{"formula": "a-SnO2:H_i", "case": "156-atom sample no. 3", "xc": "HSE06 + transition-state theory with r²SCAN prefactors", "remark": "a learned potential made the glass; the activation energy is too high, to judge by measurements on In-Ga-Zn oxides", "log10(D [cm²/s]) (q = +1, T = 100 °C)": -17.4, "log10(D [cm²/s]) (q = +1, T = 200 °C)": -14.3, "log10(D [cm²/s]) (q = +1, T = 300 °C)": -12.2, "log10(D [cm²/s]) (q = +1, T = 400 °C)": -10.8}
{"formula": "H interstitial in amorphous In-Si-Zn-O (In:Si:Zn = 3:1:2)", "case": "145-atom sample no. 2", "xc": "HSE06 (relaxed in HSE06) + transition-state theory with r²SCAN prefactors", "remark": "a learned potential made the glass; the activation energy is too high, to judge by measurements on In-Ga-Zn oxides", "log10(D [cm²/s]) (q = +1, T = 100 °C)": -19.2, "log10(D [cm²/s]) (q = +1, T = 200 °C)": -15.5, "log10(D [cm²/s]) (q = +1, T = 300 °C)": -13.1, "log10(D [cm²/s]) (q = +1, T = 400 °C)": -11.4}
{"formula": "H interstitial in amorphous In-Ga-Zn-O (In:Ga:Zn = 1:2:1)", "case": "171-atom sample no. 8", "xc": "HSE06 + transition-state theory with r²SCAN prefactors", "remark": "a learned potential made the glass; the activation energy is too high, to judge by measurements", "log10(D [cm²/s]) (q = +1, T = 100 °C)": -20.7, "log10(D [cm²/s]) (q = +1, T = 200 °C)": -16.5, "log10(D [cm²/s]) (q = +1, T = 300 °C)": -13.9, "log10(D [cm²/s]) (q = +1, T = 400 °C)": -12.0}
{"formula": "H interstitial in amorphous In-Mg-O (In:Mg = 5:1)", "case": "mean over samples", "xc": "HSE06 + transition-state theory with r²SCAN prefactors", "remark": "a learned potential made the glass; the activation energy is too high, to judge by measurements on In-Ga-Zn oxides", "log10 of the defect diffusion coefficient in cm²/s at 100 °C, with the Fermi level at the CBM and trapping at charge -1": -18.2, "log10 of the defect diffusion coefficient in cm²/s at 200 °C, with the Fermi level at the CBM and trapping at charge -1": -14.7, "log10 of the defect diffusion coefficient in cm²/s at 300 °C, with the Fermi level at the CBM and trapping at charge -1": -12.4, "log10 of the defect diffusion coefficient in cm²/s at 400 °C, with the Fermi level at the CBM and trapping at charge -1": -10.8}